In2GaF5 (C2/c) / r2SCAN+rVV10 / Ga 4p PDOS per atom integrated over occupied states 0.6 / centre of gravity of the occupied Ga 4p states with respect to the top of the valence band -6.20 eV / F 2p PDOS per atom integrated over occupied states 5.5 / centre of gravity of the occupied F 2p states with respect to the top of the valence band -4.90 eV
SrRu4P12 (Im-3) / r2SCAN / Ru 4d PDOS per atom integrated over occupied states 7.5 / DOS-weighted average of E − EF over occupied Ru 4d states -2.03 eV / P 3p PDOS per atom integrated over occupied states 3.4 / DOS-weighted average of E − EF over occupied P 3p states -3.63 eV
Al1 As3 Sr3 (Pnma) / r2SCAN+rVV10 / Al 3p PDOS per atom integrated over occupied states 1.9 / As 4s PDOS per atom integrated over occupied states 1.7 / centre of gravity of the occupied As 4s states with respect to the top of the valence band -9.85 eV / As 4p PDOS per atom integrated over occupied states 4.6 / centre of gravity of the occupied As 4p states with respect to the top of the valence band -1.58 eV
V3Ru3Si2 (R3m) / r2SCAN / V 3d PDOS per atom integrated over occupied states 3.9 / DOS-weighted average of E − EF over occupied V 3d states -2.44 eV / Ru 4d PDOS per atom integrated over occupied states 7.5 / DOS-weighted average of E − EF over occupied Ru 4d states -3.47 eV / Si 3p PDOS per atom integrated over occupied states 2.9 / DOS-weighted average of E − EF over occupied Si 3p states -4.81 eV
Ni2Pd5Au5 (C2/m) / r2SCAN / Ni 3d PDOS per atom integrated over occupied states 8.7 / DOS-weighted average of E − EF over occupied Ni 3d states -2.10 eV / Pd 4d PDOS per atom integrated over occupied states 9.4 / DOS-weighted average of E − EF over occupied Pd 4d states -2.31 eV / Au 5d PDOS per atom integrated over occupied states 9.7 / DOS-weighted average of E − EF over occupied Au 5d states -4.29 eV
La2 N3 Zn2 (C2/m) / r2SCAN / N 2p PDOS per atom integrated over occupied states 4.2 / DOS-weighted average of E − EF over occupied N 2p states -2.47 eV
Al1 Au8 Ge2 (Immm) / r2SCAN / Ge 4p PDOS per atom integrated over occupied states 2.8 / DOS-weighted average of E − EF over occupied Ge 4p states -4.28 eV
LaAlMoO6 (P312) / r2SCAN / Mo 4d PDOS per atom integrated over occupied states 3.3 / centre of gravity of the occupied Mo 4d states with respect to the top of the valence band -4.08 eV / O 2p PDOS per atom integrated over occupied states 4.9 / centre of gravity of the occupied O 2p states with respect to the top of the valence band -1.97 eV
Bi2 O9 W2 (Pbcn) / r2SCAN / Bi 6s PDOS per atom integrated over occupied states 1.8 / centre of gravity of the occupied Bi 6s states with respect to the top of the valence band -7.86 eV / Bi 6p PDOS per atom integrated over occupied states 1.3 / centre of gravity of the occupied Bi 6p states with respect to the top of the valence band -3.27 eV / W 5d PDOS per atom integrated over occupied states 3.1 / centre of gravity of the occupied W 5d states with respect to the top of the valence band -4.45 eV
Ce2 In8 Pt1 (P4/mmm) / r2SCAN / Ce 5d PDOS per atom integrated over occupied states 2.5 / DOS-weighted average of E − EF over occupied Ce 5d states -2.37 eV / Ce 4f PDOS per atom integrated over occupied states 1.1 / DOS-weighted average of E − EF over occupied Ce 4f states -0.45 eV / Pt 5d PDOS per atom integrated over occupied states 9.0 / DOS-weighted average of E − EF over occupied Pt 5d states -3.80 eV
Ca1 Ga2 In1 (P4/mmm) / r2SCAN / In 5s PDOS per atom integrated over occupied states 1.2 / DOS-weighted average of E − EF over occupied In 5s states -5.23 eV / In 5p PDOS per atom integrated over occupied states 2.1 / DOS-weighted average of E − EF over occupied In 5p states -3.11 eV / Ga 4s PDOS per atom integrated over occupied states 1.4 / DOS-weighted average of E − EF over occupied Ga 4s states -5.61 eV
Au2 In9 Sr3 (Immm) / r2SCAN / Au 5d PDOS per atom integrated over occupied states 9.7 / DOS-weighted average of E − EF over occupied Au 5d states -4.75 eV / In 5s PDOS per atom integrated over occupied states 1.2 / DOS-weighted average of E − EF over occupied In 5s states -5.74 eV / In 5p PDOS per atom integrated over occupied states 2.3 / DOS-weighted average of E − EF over occupied In 5p states -2.86 eV
SiS2-type BeBr₂ / r2SCAN+rVV10 / Br 4p PDOS per atom integrated over occupied states 5.2 / centre of gravity of the occupied Br 4p states with respect to the top of the valence band -1.72 eV
Be1 S4 Zn3 (R3m) / r2SCAN / Zn 3d PDOS per atom integrated over occupied states 10 / centre of gravity of the occupied Zn 3d states with respect to the top of the valence band -6.23 eV / S 3p PDOS per atom integrated over occupied states 5.1 / centre of gravity of the occupied S 3p states with respect to the top of the valence band -2.77 eV
Al3 C3 Sc4 Ta2 (C2/c) / r2SCAN / C 2p PDOS per atom integrated over occupied states 3.4 / DOS-weighted average of E − EF over occupied C 2p states -3.19 eV
O8 Ti3 Zn2 (R3̄m) / r2SCAN / Zn 3d PDOS per atom integrated over occupied states 9.9 / centre of gravity of the occupied Zn 3d states with respect to the top of the valence band -4.64 eV / Ti 3d PDOS per atom integrated over occupied states 1.9 / centre of gravity of the occupied Ti 3d states with respect to the top of the valence band -3.46 eV / O 2p PDOS per atom integrated over occupied states 5.0 / centre of gravity of the occupied O 2p states with respect to the top of the valence band -2.76 eV